Calculated properties

wurtzite GaN with Ca on 18.8% of the cation sites and compensating vacancies on 6.25% of the N sites (stress-free, one quasi-random Ga39Ca9N45 cell) was studied in r2SCAN+rVV10 (remark: not checked against measurements), where its static dielectric tensor component ε_11 = ε_22 at constant strain (3 ∥ c) equals 11.19 and its ε_zz (static, z ∥ c) at constant strain equals 12.45. Within PBEsol, (Na, B)-codoped w-ZnO with Na on 16.7% and B on 16.7% of cation sites (zero stress, one Zn32Na8B8O48 special quasirandom structure (SQS)) (remark: not checked against measurements) is found to have a static dielectric tensor component ε_11 = ε_22 at constant strain (3 ∥ c) of 10.18 and an ε_zz (static, z ∥ c) at constant strain of 10.20.